With PBEsol on HSE06 geometries, we obtain for a nearest-neighbor P_Si–Ti_Si pair in 4H-SiC (4H polytype, charge 0, spin 1/2, on the quasi-cubic site of Si and the quasi-cubic site of Si, about C1 symmetry, nucleus: Ti with 4 C at 2.02 to 2.11 Å, part of the defect and with the most spin) a spin density integrated over the atom's Voronoi cell of 0.557 electrons.
Calculations on a nearest-neighbor Si_Hf–Si_Hf pair in monoclinic HfO2 (space group P2_1/c) (charge -1, spin 1/2, about C1 symmetry, nucleus: Hf with 7 O at 2.04 to 2.23 Å, 3.46 Å from the atom with the most spin) with DFT-HSE06 (remark: this charge is never the stable one) yield a spin density integrated over the atom's Voronoi cell of 0.008 electrons and a d-projected spin magnetization within the atom's PAW sphere of 0.008 electrons.
Calculations on Nb_Zr in monoclinic ZrO2 (charge 0, spin 1/2, about C1 symmetry, nucleus: Nb with 7 O at 2.00 to 2.27 Å, part of the defect and with the most spin) with DD-PBE0 on HSE06 geometries yield a spin density integrated over the atom's Voronoi cell of 0.761 electrons.
Calculations on a nearest-neighbor Zn_Ga–H_i pair in 3C-GaP (charge -1, spin 1/2, about Cs symmetry, nucleus: Ga with 4 P at 2.36 Å, 3.89 Å from the atom with the most spin) with DFT-HSE06 (remark: this charge is never the stable one) yield a spin density integrated over the atom's Voronoi cell of 0.020 electrons, a s-orbital spin population in the atom's PAW sphere of 0.006 electrons, a Np↑ − Np↓ in the atom's PAW sphere of 0.008 electrons and a d-projected spin magnetization within the atom's PAW sphere of 0.003 electrons.